Computed values

Crystal	System	Theory	Remark	Base-10 logarithm of the rate constant in s⁻¹ at 200 °C	Base-10 logarithm of the rate constant in s⁻¹ at 300 °C	Base-10 logarithm of the rate constant in s⁻¹ at 400 °C
near-surface outward diffusion of atomic N in the Si-terminated TaSi$_{2}$(10-12) slab	adsorbate density 4.9 N nm⁻² (5/cell), subsurface-to-surface path of the weakest-bound atom between its lowest-energy sites, initial depth up to 2.15 Å, remaining adsorbates on the surface	r2SCAN+rVV10 + harmonic transition-state theory on rescaled rev-vdW-DF2 geometries and vibrations	not checked against measurements	7.2	8.2	9.0
inward silicon diffusion at Al$_{3}$Ti(110) (Al-terminated)	Si at 1.4 at./nm², from its strongest binding site on the surface to its strongest within 2.15 Å below it	RPBE + harmonic transition-state theory on rescaled rev-vdW-DF2 geometries and vibrations	not checked against measurements; metastable, as a structure with a displaced host atom lies lower; a lower minimum on the outer side makes the barrier from there higher; the saddle leads to a state with a displaced host atom	-4.9	-2.0	0.2
O out-diffusion at the Ru(10-11) surface	initial state: most stable site 2.15–4.3 Å deep, final state: most stable subsurface site down to 2.15 Å, moving atom: the most weakly adsorbed of 7 O per cell (10.6 nm⁻²), others remain adsorbed	BEEF-vdW + harmonic transition-state theory on rescaled rev-vdW-DF2 geometries and vibrations	not checked against measurements	-1.1	1.4	3.1
B penetration into Rh(110)	1.6 B atoms/nm², from the lowest-energy site within 2.15 Å below the surface to the lowest-energy site at a depth of 2.15–4.3 Å	BEEF-vdW + harmonic transition-state theory on rescaled rev-vdW-DF2 geometries and vibrations	not checked against measurements; a host atom moved far off its site	-7.9	-4.3	-1.8